First-principles data

A B_{i} center in wurtzite gallium nitride (defect charge of +3) was studied in GGA-PBEsol (remark: from a small supercell, whose images affect the defect strongly; rough, as an atom is too loosely held to be harmonic; the force constants are rough), where its on-site IFC of B (softest axis) equals 14.4 eV/Å², its on-site force constant of B along the intermediate principal axis equals 31.9 eV/Å² and its on-site force constant of B along the stiffest direction equals 31.9 eV/Å².